First-principles data

Q: What does r²SCAN+SOC give for B2Nb3 (P4/mbm, No. 127)?
A: The density of electronic states g(E) within roughly 0.2 eV on either side of the Fermi level is 0.269 states/eV per atom.